With DFT-PBEsol, we obtain for Cd substituting for Mg (14-fold site) in Mg3Ag4Al in I4/mmm (1 in 15) a density of states within about 0.4 eV of the Fermi level of 0.239 states/eV per atom.

Calculations on MgRuO4 (001) in #13 (12.6 Å slab) with BEEF-vdW yield a density of states within about 0.2 eV of the Fermi level of 0.662 states/eV per atom.

With DFT-r2SCAN, we obtain for CaCdC4N4S4 in C2 (remark: doubtful) a mean electron mass of 1.73 electron masses.

Calculations on Y3Ni2AuIn3 in #189 with PET-OMat-S (machine-learned potential) yield an elastic constant C44 of 52.16 GPa, a Poisson's ratio (Hill average) of 0.320, a longitudinal speed of sound in a polycrystal of 3.959 km/s, a transverse speed of sound in a polycrystal of 2.038 km/s and an elastic Debye temperature of 244.6 K.

With DFT-r2SCAN, we obtain for Mn3Fe4 (11-20) in #160 (4.9 Å slab) (remark: not the ground state) a net moment of 3.42 μB per atom.

With LDA (VWN), we obtain for MgCu5 in #12 a density of states within about 0.2 eV of the Fermi level of 0.315 states/eV per atom.

Calculations on HfS3 (hafnium trisulfide) in #11 with rVV10 yield a calculated widest gap near the Fermi level of 1.168 eV and a calculated gap between filled and empty levels of 1.168 eV. In experiments on it, the optical gap is 2.8 eV (ZrSe3 type, optical absorption).

Calculations on the (010) surface of Ti2TaAl3 in Cmmm (5.9 Å film) with HISS yield a work function of 4.29 eV.

Calculations on B2 TiCo in Pm-3m with DFT-r2SCAN yield a net spin moment of the cell of 14 μB and a largest spin moment on one atom of 1.389 μB.

Calculations on PdCu4 in #87 with PET-OMAD-S (machine-learned potential) yield an elastic constant C44 of 77.46 GPa, a Poisson's ratio (Hill average) of 0.364, a longitudinal speed of sound in a polycrystal of 4.736 km/s, a transverse speed of sound in a polycrystal of 2.191 km/s and an elastic Debye temperature of 320.7 K.

Calculations on an I-for-Po substitution in K3TaSe2Po2 in #42 (on 1 of 8 sublattice sites) with DFT-PBEsol yield a net spin moment of the cell of 0.954 μB and a largest spin moment on one atom of 0.425 μB.

With vdW-DF2, we obtain for the (10-10) surface of PdNi2 in P-3m1 (9.0 Å film) a density of states within about 0.2 eV of the Fermi level of 1.660 states/eV per atom, a spin polarisation near the Fermi level of -67.85 % and a largest spin moment on one atom of 0.782 μB.

Calculations on the (10-11) surface of MgMn2F6 in R-3 (9.2 Å film) with DFT-r2SCAN yield a net moment of 1.11 μB per atom.

Calculations on KMg2Cd2As3 in #166 with DFT (LDA) (remark: doubtful: it includes the strain energy of another functional's geometry) yield an energy of formation of -0.45 eV per atom.

With r²SCAN+D3(BJ), we obtain for the neutral K vacancy in K4AgAuP2 in #12 (simulation box of 32 atoms) a net spin moment of the cell of 1 μB and a largest spin moment on one atom of 0.086 μB.

With DFT-HSE06, we obtain for Zr5TiZn6 (010) in #65 (20.7 Å slab) (remark: doubtful: it includes the strain energy of another functional's geometry) a surface energy of 1.88 J/m².